| crystal | space group | functional | remark | calculated smallest direct gap [eV] |
|---|---|---|---|---|
| bismuth vanadate | Cmmm | DFT (PBEsol) | doubtful: the gap is so narrow that the bands may be crossed or inverted | 0.198 |